DFT results

According to r2SCAN, orthorhombic Sc11Rh4Al9 (space group Cmmm) has an atomic volume of 18.7 Å^3/atom. According to optB86b-vdW, orthorhombic CsCuScTe3 (space group Cmcm) has a total magnetic moment per atom of 0.00 Bohr magnetons per atom. At the anisotropic Eliashberg theory in r2SCAN level, orthorhombic NbPtGe (space group Pnma) shows a Tc within anisotropic Migdal-Eliashberg theory at the r2SCAN level of 6.7 K. According to r2SCAN+rVV10, tetragonal Ba3Si4C2 (space group I4/mcm) has an atomic volume of 26.6 Å^3/atom. According to r2SCAN, hexagonal CrMnSi4 (space group P6_222) has a shear modulus of 149 GPa and a Young modulus of 357 GPa. At the r2SCAN level, orthorhombic LiYAlB6 (space group Pmma) (spin-orbit: if heavy) shows a minimum over directions of the phonon-limited resistivity ρ at room temperature (r2SCAN, with SOC correction if any) of 5.44 uOhm cm, a ratio of worst-direction to best-direction resistivity in r2SCAN, after any SOC correction of 4.39, an electrical resistivity due to phonon scattering at 77 K in the Ziman approximation, using r2SCAN with any correction for spin-orbit interaction of 0.40 uOhm cm, a temperature coefficient of the phonon-limited resistivity at room temperature of 0.575 % per K, a τ_Drude (300 K, r2SCAN, SOC-corrected where applicable) of 22.9 fs and a plasma frequency ωp (r²SCAN, with any spin-orbit correction) of 4.45 eV. According to optB88-vdW, orthorhombic ZrPo2Te3 (space group Cmcm) has a mass per unit volume of 6.84 g/cm^3, a decomposition energy (negative if stable) of 34 meV atom⁻¹ and a N(EF) of 0.07 per eV per atom. According to r2SCAN+D4, GaGeSe (space group P-3m1) has an atomic volume of 24.1 Å^3/atom.